Computed values

[vdW-DF-cx] Hg₃STe₂(100) (Cmc2₁), 20.0 Å film: ionization energy = 5.06 eV